{"compound": "La3AuSiSe7", "space_group": "P6_3, hexagonal", "method": "r2SCAN+rVV10", "magnitude of the Au quadrupole coupling constant [MHz]": 459, "highest Au NQR frequency [MHz]": 229}
{"compound": "NiAu6Zn12", "space_group": "R-3m", "method": "DFT-r2SCAN", "magnitude of the Au quadrupole coupling constant [MHz]": 236, "highest Au NQR frequency [MHz]": 130}
{"compound": "La2Rh3Ir2B4", "space_group": "Fmmm, orthorhombic", "method": "DFT-r2SCAN", "magnitude of the Ir quadrupole coupling constant [MHz]": 330, "highest Ir NQR frequency [MHz]": 166}
{"compound": "MnCoGa2", "space_group": "I4/mmm, tetragonal", "method": "DFT-r2SCAN", "magnitude of the Co quadrupole coupling constant [MHz]": 78.1, "highest Ga NQR frequency [MHz]": 7.10}
{"compound": "CaSbTe2F", "space_group": "P4/nmm", "method": "r2SCAN+rVV10", "magnitude of the Sb quadrupole coupling constant [MHz]": 45.7, "highest Sb NQR frequency [MHz]": 13.7}
{"compound": "Ca3AuSn3Bi2", "space_group": "P-62m, hexagonal", "method": "r2SCAN+rVV10", "magnitude of the Au quadrupole coupling constant [MHz]": 81.5, "highest Au NQR frequency [MHz]": 40.8}
{"compound": "LaAuZn", "space_group": "P6_3/mmc, hexagonal", "method": "DFT-r2SCAN", "magnitude of the Au quadrupole coupling constant [MHz]": 533, "highest Au NQR frequency [MHz]": 266}
{"compound": "Cs3CaHg2Br9", "space_group": "P-3m1", "method": "r2SCAN+rVV10", "magnitude of the Hg quadrupole coupling constant [MHz]": 1.46, "highest Hg NQR frequency [MHz]": 0.730}
{"compound": "Sc3Ir2Ga3", "space_group": "P-62m, hexagonal", "method": "DFT-r2SCAN", "magnitude of the Ir quadrupole coupling constant [MHz]": 494, "highest Ir NQR frequency [MHz]": 247}
{"compound": "Ca2Pd4AuAs3", "space_group": "P-4m2, tetragonal", "method": "DFT-r2SCAN", "magnitude of the Au quadrupole coupling constant [MHz]": 57.8, "highest Au NQR frequency [MHz]": 28.9}
{"compound": "Mg2IrIn", "space_group": "P6_3/mmc, hexagonal", "method": "DFT-r2SCAN", "magnitude of the Ir quadrupole coupling constant [MHz]": 139, "highest Ir NQR frequency [MHz]": 69.5}
{"compound": "WCrNiIr", "space_group": "Pmmm", "method": "DFT-r2SCAN", "magnitude of the Ir quadrupole coupling constant [MHz]": 229, "highest Ir NQR frequency [MHz]": 115}